Calculations on MoN2 (molybdenum dinitride) [No. 187] (at 4 GPa) with TASK yield a theoretical band gap of 1.13 eV. Calculations on Ag3As (trisilver arsenide) [No. 59] with HSE12 yield a lowest optical phonon at the zone centre (negative if imaginary) of 43.95 cm⁻¹. Calculations on Mg4ZnS4Se [No. 160] with TASK yield a mean electron mass of 0.27 m_e. With PET-MAD-S 1.6 (machine-learned potential), we obtain for InAlSb2 [P3m1] a volume of 32.1 Å³/atom.